{"compound": "clean copper (111) surface", "system": "bis(2,4-dimethylpentadienyl)ruthenium adsorbed, lateral cell area 1.48 nm², under 10 Pa of gas", "method": "transition-state theory on optB88-vdW//r2SCAN+rVV10", "remark": "not checked against measurements", "log₁₀ of the equilibrium fractional surface coverage of the undissociated molecule at 250 °C, reactions excluded": -3.9}
{"compound": "clean ruthenium (0001) surface", "system": "HfCl4 adsorbed on a full inhibitor layer of CF3C2H4SH (bound by CF3C2H4SH → C3H4SF3* + ½ H2; 5.7 per nm²), less one molecule per cell,, 1.57 nm² periodic slab model", "method": "transition-state theory on r2SCAN+rVV10", "remark": "not checked against measurements; the reference layer relaxed to a lower form; with estimated vibrations", "lg(k_des/s⁻¹), molecular desorption, T = 150 °C": 12.7}
{"compound": "non-crystalline HfO2 with 6.7 surface OH groups per square nanometer", "system": "reaction [C8H17O3P]H* + HfCp(NMe2)3 → [C8H17O3P]Hf(C5H5)(NMe2)2* + HNMe2 (HfCp(NMe2)3 = (cyclopentadienyl)tris(dimethylamido)hafnium) at a full inhibitor layer of octylphosphonic acid (bound by OctPO3H2 + OH* → PC8H17O3* + H* + H2O; 5.0 per nm²), less one molecule per cell,, lateral cell area 1.19 nm², under 10 Pa of gas", "method": "transition-state theory on rev-vdW-DF2//r2SCAN+rVV10", "remark": "not checked against measurements; from a constrained structure, not a true saddle; one patch of a glass that a learned potential made; the reference layer relaxed to a lower form; with estimated vibrations", "Arrhenius Ea of the reaction from the adsorbed state at 250 °C [eV]": 5.25, "decadic logarithm of the rate coefficient in s⁻¹ for reaction out of the adsorbed state at 250 °C": -42.5, "log10 of the reactive sticking probability at 250 °C": -55.7}
{"compound": "(0001)-oriented wurtzite ZnO with a hydroxyl-terminated surface carrying 5.6 bridged OH groups/nm²", "system": "tetrakis(dimethylamido)hafnium adsorbed on a full inhibitor layer of aniline (bound by aniline + OH* → C6H6N* + H2O; 4.9 per nm²), less one molecule per cell,, 1.44 nm² periodic slab model", "method": "transition-state theory on r2SCAN+rVV10", "remark": "not checked against measurements; the polar slab has an unscreened field; with estimated vibrations", "lg(k_des/s⁻¹), molecular desorption, T = 150 °C": 12.1}
{"compound": "clean molybdenum (110) surface", "system": "reaction AlCl3 → AlCl* + Cl* + Cl*, lateral cell area 1.12 nm², under 10 Pa of gas", "method": "transition-state theory on rev-vdW-DF2//r2SCAN+rVV10", "remark": "this method missed its lab check on sticking probabilities; an upper limit; no saddle was found", "log10(net TOF / s⁻¹) at 150 °C, without competing reactions": 4.3, "log10(net TOF / s⁻¹) at 250 °C, without competing reactions": 4.3, "log10(net TOF / s⁻¹) at 350 °C, without competing reactions": 4.3, "log10(net TOF / s⁻¹) at 450 °C, without competing reactions": 4.2}
{"compound": "amorphous Al2O3 with 7.2 F per nm²", "system": "tricarbonyl(2,3-dimethylbutadiene)ruthenium adsorbed, 1.11 nm² cell, gas at 10 Pa", "method": "transition-state theory on ωB97M-V//r2SCAN+rVV10", "remark": "not checked against measurements; one patch of a glass that a learned potential made; the slab has a lower form", "log₁₀ of the equilibrium fractional surface coverage of the undissociated molecule at 250 °C, reactions excluded": -4.3}
{"compound": "non-crystalline SiO2 with 4.1 surface OH groups per square nanometer", "system": "reaction Ru(tmm)(CO)3 → Ru(tmm)(CO)2* + CO (Ru(tmm)(CO)3 = tricarbonyl(trimethylenemethane)ruthenium) at a full inhibitor layer of phenylphosphonic acid (bound by PhPO3H2 + OH* → PC6H6O3* + H2O; 3.4 per nm²), lateral cell area 1.45 nm², under 10 Pa of gas", "method": "transition-state theory on HSE06-D3(BJ)//r2SCAN+rVV10", "remark": "not checked against measurements; from a constrained structure, not a true saddle; one patch of a glass that a learned potential made; the slab has a lower form; with estimated vibrations", "decadic logarithm of the rate coefficient in s⁻¹ for reaction out of the adsorbed state at 250 °C": -50.4}
{"compound": "TiN(111) with a full monolayer of O at the next-layer N lattice sites and 1/3 ML H bonded to O", "system": "tetrakis(dimethylamido)hafnium adsorbed on a full inhibitor layer of 3-hexyne (bound by hexyne + H* → C6H11*; 3.1 per nm²), lateral cell area 1.62 nm², under 10 Pa of gas", "method": "transition-state theory on rev-vdW-DF2//r2SCAN+rVV10", "remark": "not checked against measurements; with estimated vibrations", "log₁₀ of the equilibrium fractional surface coverage of the undissociated molecule at 250 °C, reactions excluded": -10.3}
{"compound": "Si(100)-(2×1), with one H on each dimer atom, carrying the product of Mo(PhEt)2 → Mo(PhEt)* + PhEt (with further changes of bonds)", "system": "reaction MoH2(PhEt)* + H2 → MoH3(PhEt·H)*, lateral cell area 1.18 nm², under 10 Pa of gas", "method": "transition-state theory on HSE06-D3(BJ)//r2SCAN+rVV10", "remark": "not checked against measurements; a lower path may exist; the precursor's own reaction is doubtful; the product can fall back, so it assumes a further step that takes 1 s", "log10(net TOF / s⁻¹) at 150 °C, without competing reactions": -15.9, "log10(net TOF / s⁻¹) at 250 °C, without competing reactions": -14.8, "log10(net TOF / s⁻¹) at 350 °C, without competing reactions": -14.2, "log10(net TOF / s⁻¹) at 450 °C, without competing reactions": -13.7}
{"compound": "OH-terminated wz-CoO(0001), 5.7 bridge-bonded OH per nm², a model for cobalt's native oxide", "system": "reaction MoCl5 → MoCl4* + Cl* at a full inhibitor layer of 3-hexyne (bound by hexyne + H* → C6H11*; 2.8 per nm²), 1.40 nm² periodic slab model", "method": "r2SCAN+rVV10", "remark": "not checked against measurements", "reaction energy before product desorption, relative to the separated reactants [eV]": -1.01}
{"compound": "amorphous Si3N4 with 4.3 F and 4.3 NH per nm²", "system": "bis(ethylbenzene)molybdenum adsorbed, 1.16 nm² cell", "method": "transition-state theory on rev-vdW-DF2//r2SCAN+rVV10", "remark": "not checked against measurements; a structure isn't fully relaxed; crowded by its periodic images; one patch of a glass that a learned potential made; the slab has a lower form", "Arrhenius E_des for intact molecular desorption at 250 °C [eV]": 0.71, "lg(k_des/s⁻¹), molecular desorption, T = 150 °C": 9.4, "lg(k_des/s⁻¹), molecular desorption, T = 250 °C": 11.0, "lg(k_des/s⁻¹), molecular desorption, T = 350 °C": 12.1, "lg(k_des/s⁻¹), molecular desorption, T = 450 °C": 12.9}
{"compound": "bare cubic TaN(100), distorted", "system": "reaction SiMe3(NMe2) → SiMe3* + NMe2* (SiMe3(NMe2) = (dimethylamino)trimethylsilane), 1.54 nm² cell, gas at 10 Pa", "method": "transition-state theory on r2SCAN+rVV10", "remark": "this method missed its lab check on sticking probabilities; a structure isn't fully relaxed; the ideal slab's distortion is peculiar to this cell; the product can fall back, so it assumes a further step that takes 1 s; the saddle may be that of another motion", "log10(net TOF / s⁻¹) at 150 °C, without competing reactions": 3.0, "log10(net TOF / s⁻¹) at 250 °C, without competing reactions": 0.1, "log10(net TOF / s⁻¹) at 350 °C, without competing reactions": -2.3, "log10(net TOF / s⁻¹) at 450 °C, without competing reactions": -4.0}